DFT results

DFT-PBE predicts that wurtzite GaAs has a softest optical mode frequency at q = 0 (negative if unstable) of 54.92 cm⁻¹.

Stillinger-Weber (force field) predicts that Cd3Zn2S3Se2 (Cm, No. 8) has a softest optical mode frequency at q = 0 (negative if unstable) of 83.34 cm⁻¹.

PET-OMat-S (machine-learned potential) gives WMo3N4 (C2/m, No. 12) a softest optical mode frequency at q = 0 (negative if unstable) of 83.62 cm⁻¹.

PET-OMat-S (machine-learned potential) gives CoNiSi2 (P4/mmm, No. 123) (-1.2% biaxial strain in the (100) plane) a softest optical mode frequency at q = 0 (negative if unstable) of 107.7 cm⁻¹.

DFT-PBEsol gives Zr3Ni3Sb4 (I-43d) (at 7.5 GPa) a softest optical mode frequency at q = 0 (negative if unstable) of 94.91 cm⁻¹.

PET-OMat-S (machine-learned potential) gives Co2Pd4Ge2Si (Pm) a softest optical mode frequency at q = 0 (negative if unstable) of 71.63 cm⁻¹.

DFT-PBEsol gives InAlO3 (R32, No. 155) (+2.25% uniaxial strain along [0001]) a softest optical mode frequency at q = 0 (negative if unstable) of 149.9 cm⁻¹, a mean high-frequency relative permittivity of 4.132, a n∞ (orientational average) of 2.033 and a Δn (ne − no) of -0.063.

DFT-PBE gives BeSc3PS4 (P-43m, No. 215) a softest optical mode frequency at q = 0 (negative if unstable) of 111.3 cm⁻¹ and a mean high-frequency relative permittivity of 9.989.

DFT-PBEsol gives hexagonal diamond Si (+1.2% uniaxial strain along [1-100]) a softest optical mode frequency at q = 0 (negative if unstable) of 93.40 cm⁻¹.

DFT (LDA) gives PbGeC2 (P-4m2, No. 115) a softest optical mode frequency at q = 0 (negative if unstable) of 134.1 cm⁻¹.

MACE-MPA-0 (machine-learned potential) predicts that CuCdGaO3 (P3m1, No. 156) has a softest optical mode frequency at q = 0 (negative if unstable) of -32.31 cm⁻¹.

PET-OMAD-S (machine-learned potential) predicts that AgCuAl2 (P-3m1, No. 164) has a softest optical mode frequency at q = 0 (negative if unstable) of 106.7 cm⁻¹.

PET-OMat-S (machine-learned potential) predicts that ZrMo3N4 (Cmmm, No. 65) has a softest optical mode frequency at q = 0 (negative if unstable) of -274.8 cm⁻¹.

DFT-PBEsol predicts that CaZn3O4 (I-42m, No. 121) has a softest optical mode frequency at q = 0 (negative if unstable) of 138.1 cm⁻¹, a mean high-frequency relative permittivity of 4.401 and a n∞ (orientational average) of 2.098.

AM05 predicts that wurtzite InSb (P63mc) (-2% biaxial strain in the (0001) plane) has a softest optical mode frequency at q = 0 (negative if unstable) of 30.33 cm⁻¹.

DFT (LDA) predicts that InAlPAs (R3m, No. 160) has a softest optical mode frequency at q = 0 (negative if unstable) of 68.42 cm⁻¹.

Tersoff (force field) predicts that SiGe (Pmna, No. 53) (-3% biaxial strain in the (001) plane, other dimensions held) has a softest optical mode frequency at q = 0 (negative if unstable) of 119.3 cm⁻¹.

DFT-PBE gives WO3 (Pm-3m, No. 221) (+1.5% uniaxial strain along [111]) a softest optical mode frequency at q = 0 (negative if unstable) of -302.9 cm⁻¹.

PET-OMat-S (machine-learned potential) gives Ni7Al2Ge2 (P-6m2, No. 187) a softest optical mode frequency at q = 0 (negative if unstable) of 28.14 cm⁻¹.

PBE+D3(BJ) gives WMo3Se8 (P-6m2, No. 187) (+1.5% shear strain between [0001] and [11-20]) a softest optical mode frequency at q = 0 (negative if unstable) of 18.30 cm⁻¹, a mean high-frequency relative permittivity of 14.02 and a n∞ (orientational average) of 3.744.

MACE-MPA-0+D3(BJ) (machine-learned potential) gives TiSiO4 (F-43m, No. 216) a softest optical mode frequency at q = 0 (negative if unstable) of -76.34 cm⁻¹.

SevenNet-0 (machine-learned potential) predicts that Si2GeSn (P3m1) (+2% biaxial strain in the (0001) plane, other dimensions held) has a softest optical mode frequency at q = 0 (negative if unstable) of 62.98 cm⁻¹.

SevenNet-l3i5 (machine-learned potential) predicts that ZrHf3O8 (Cm, No. 8) has a softest optical mode frequency at q = 0 (negative if unstable) of 79.90 cm⁻¹.

MACE-MPA-0+D3(BJ) (machine-learned potential) gives In2Ga2AsBi3 (R3m, No. 160) a softest optical mode frequency at q = 0 (negative if unstable) of 24.23 cm⁻¹.

MACE-MPA-0 (machine-learned potential) gives InGa3AlSb5 (Imm2, No. 44) a softest optical mode frequency at q = 0 (negative if unstable) of 41.55 cm⁻¹.

PET-OMat-S (machine-learned potential) gives Pt4GeSi (C2/m) a softest optical mode frequency at q = 0 (negative if unstable) of 48.51 cm⁻¹.

PET-OMat-S (machine-learned potential) predicts that PbZrO3 (Amm2) (-0.75% uniaxial strain along [010]) has a softest optical mode frequency at q = 0 (negative if unstable) of -67.03 cm⁻¹.

MACE-MPA-0 (machine-learned potential) predicts that RbAuTe2 (P6_3/mmc, No. 194) has a softest optical mode frequency at q = 0 (negative if unstable) of 20.77 cm⁻¹.

MACE-MPA-0 (machine-learned potential) gives V6PtPd (P4/mmm, No. 123) a softest optical mode frequency at q = 0 (negative if unstable) of 104.4 cm⁻¹.

DFT-PBEsol predicts that a two-dimensional crystal of As2S3 has a softest optical mode frequency at q = 0 (negative if unstable) of 33.71 cm⁻¹.

rigid-ion Morse (force field) gives MgCo3O4 (Amm2, No. 38) (remark: not the ground state) a softest optical mode frequency at q = 0 (negative if unstable) of 58.82 cm⁻¹.

DFT-PBEsol gives LiCaSb (P4/nmm, No. 129) a softest optical mode frequency at q = 0 (negative if unstable) of 78.26 cm⁻¹.